Simulation summary

When Na2BaH4 in Cmcm is calculated with r²SCAN + SOC, the r2SCAN gap with the coupling is 3.30 eV.
We ran DFT-r2SCAN on Ti4Ru5Al in P4/mmm and found that its permittivity at 633 nm (ε1) is 24 and its permittivity at 633 nm (ε2) is 31.
When cubic Mn3SnC in No. 221 is calculated with DFT-r2SCAN, the nearest neighbours (Mn–C) is 2.05 Å and the nearest neighbours (Mn–Sn) is 2.89 Å.
We ran DFT-r2SCAN on cubic Y4PdAl12 in No. 229 and found that its volume is 18.9 Å³ per atom.
We ran DFT-r2SCAN on orthorhombic HfZnSi in No. 62 and found that its colour CIELAB (L*) is 77, its colour CIELAB (a*) is 0.00, its colour CIELAB (b*) is 4 and its colour CIELAB (C*) is 4.
When rhombohedral AgCd2IO6 in No. 146 is calculated with DFT-r2SCAN, the mean Bader basin volume (Ag) is 17.9 Å³, the mean Bader basin volume (Cd) is 15.0 Å³, the mean Bader basin volume (I) is 8.8 Å³ and the mean Bader basin volume (O) is 13.0 Å³.
We ran DFT-HSE06 on monoclinic Pt2SnGe2 in No. 12 and found that its computed band gap is 0.00 eV.
When CuAu4Zn2Ge in R-3m is calculated with DFT-r2SCAN, the plasma frequency is 7.18 eV, the rms Fermi velocity is 10.9 ×10⁵ m/s, the resistivity times mean free path is 10.9 ×10⁻¹⁶ Ω m², the lowest plasma frequency is 7.04 eV, the highest plasma frequency is 7.26 eV and the resistivity times mean free path along best axis is 10.8 ×10⁻¹⁶ Ω m².
We ran r²SCAN+rVV10 on trigonal CaAgScCl6 in No. 163 and found that its electron mass (in the ab plane) is 2.3 m_e and its electron mass (along c) is 2.2 m_e.
We ran DFT-r2SCAN on HfNb3Fe8 in P3m1 and found that its site moments (Hf) is -0.45 μB.
We ran DFT-r2SCAN on monoclinic Ni5Pt6 in No. 10 and found that its electrons per atom (filled shells, Ni 3d) is 8.7, its band centre from the Fermi level (filled shells, Ni 3d) is -2.11 eV, its electrons per atom (filled shells, Pt 5d) is 9.0 and its band centre from the Fermi level (filled shells, Pt 5d) is -3.48 eV.
We ran DFT-r2SCAN on orthorhombic ScZnGe in No. 62 and found that its mean Bader basin volume (Sc) is 12.0 Å³, its mean Bader basin volume (Zn) is 16.1 Å³ and its mean Bader basin volume (Ge) is 23.8 Å³.